Ga interstitial near the amorphous Al2O3/amorphous InGa3Zn2O8 interface (located 1.8 Å inside the amorphous InGa3Zn2O8 layer from interface 1, coordinated by 4 O at charge +3 and by 3 O + 1 Zn at charge +1) was studied in TASK (remark: one site in one model; a metastable level in HSE06; includes a wider rearrangement of the stack; not converged with the cell's size; the same calculation in HSE06 missed its lab check), where its E_t − E_v (+2/+1), a-InGa3Zn2O8 equals 1.52 eV.
N on O's site near the interface of amorphous HfO2 on amorphous InGa3Zn2O8 (5.5 Å into the amorphous HfO2 from interface 1, at a site bonded to 4 Hf) was studied in HSE (remark: one site in one model; includes a wider rearrangement of the stack; not converged with the cell's size; this method missed its lab check), where its E_t − E_v (+5/+4), a-InGa3Zn2O8 equals 2.05 eV, its trap depth below the conduction band of amorphous InGa3Zn2O8, +5/+4 transition equals 0.81 eV, its E_t − E_v (+5/+4), a-HfO2 equals 1.53 eV, its trap depth below the conduction band of amorphous HfO2, +5/+4 transition equals 4.03 eV, its E_t − E_v (+4/+2), a-InGa3Zn2O8 equals 2.41 eV and its trap depth below the conduction band of amorphous InGa3Zn2O8, +4/+2 transition equals 0.45 eV.